Calculated properties

ordered Cd0.5Zn0.5Te (P3m1), (11-20) face, 6.6 Å film
functional: PBE0@PBE
ionisation energy: 6.32 eV

rhombohedral antimony, substitutional As (As_Sb), 1.85% As
functional: GGA-PBEsol
remark: doubtful: the k-mesh, or the interpolation on it, may be too coarse
density of states within about 0.4 eV of the Fermi energy: 0.196 states/eV per atom

ordered Ta0.5Nb0.5Sb (Imm2)
functional: PET-OMAD-S (machine-learned potential)
V/N: 20.7 A^3/atom

MnFe2Ni3 (Pmmm)
functional: MEAM (force field)
B0: 174 GPa